Calculated properties

We ran r2SCAN+rVV10 on Cs5Nb2S4Br9 in Immm (at 300 K) and found that its lattice thermal conductivity κ<sub>L</sub> is 0.50 W/m·K, its lattice contribution to thermal conductivity in the isotopically pure limit is 0.50 W/m·K, its lattice thermal conductivity at a crystallite size of 100 nm is 0.44 W/m·K, its lattice thermal diffusivity is 0.43 mm²/s, its volumetric heat capacity at constant volume is 1.17 MJ/(m³ K) and its heat-capacity-weighted anharmonic linewidth-to-frequency ratio in percent is 4.0.
We ran DFT-r2SCAN on Ga4SnS7 in Pc (at 300 K) and found that its lattice thermal conductivity κ<sub>L</sub> is 1.1 W/m·K, its lattice contribution to thermal conductivity in the isotopically pure limit is 1.1 W/m·K, its lattice thermal conductivity at a crystallite size of 100 nm is 0.79 W/m·K, its lattice thermal diffusivity is 0.69 mm²/s, its volumetric heat capacity at constant volume is 1.58 MJ/(m³ K) and its heat-capacity-weighted anharmonic linewidth-to-frequency ratio in percent is 3.2.
When Y<sub>3</sub>FeO<sub>6</sub> in Cmc2<sub>1</sub> (at 300 K) is calculated with r2SCAN+U, the κ<sub>L</sub> along a is 4.9 W/m·K, the lattice thermal conductivity along the b axis is 4.0 W/m·K and the lattice thermal conductivity along the c axis is 7.1 W/m·K.
We ran r2SCAN+U on NiRhTaO<sub>6</sub> in P4<sub>2</sub>nm (at 600 K) and found that its lattice thermal conductivity κ<sub>L</sub> is 3.1 W/m·K, its lattice contribution to thermal conductivity in the isotopically pure limit is 3.1 W/m·K, its lattice thermal conductivity at a crystallite size of 100 nm is 2.4 W/m·K, its lattice thermal diffusivity is 0.87 mm²/s, its volumetric heat capacity at constant volume is 3.54 MJ/(m³ K) and its heat-capacity-weighted anharmonic linewidth-to-frequency ratio in percent is 4.9.